LuH2Cl in #191 by DFT (PBEsol) => elastic constant C44 5.57 GPa, Poisson's ratio (Hill average) 0.313
4H-germanium, P63/mmc starting geometry by PET-MAD-S 1.6 (machine-learned potential) => elastic constant C44 30.53 GPa, Poisson's ratio (Hill average) 0.246, Vickers hardness (empirical estimate) 5.512 GPa, longitudinal speed of sound in a polycrystal 4.546 km/s, transverse speed of sound in a polycrystal 2.639 km/s, elastic Debye temperature 306.5 K; vs measured: Ge (Fd-3m): Poisson's ratio 0.273 (300 K), Knoop hardness 750 kgf/mm² (25 g load, orientation-dependent), longitudinal speed of sound 5400 m/s; Ge (cubic, Fd-3m): transverse speed of sound 3.2 km/s; Ge (phase not stated): Debye temperature 374 K (low-temperature value)
HgCdSTe in P-4m2 by Stillinger-Weber (force field) => elastic constant C44 26.77 GPa, Poisson's ratio (Hill average) 0.315, longitudinal speed of sound in a polycrystal 3.403 km/s, transverse speed of sound in a polycrystal 1.768 km/s, elastic Debye temperature 191.5 K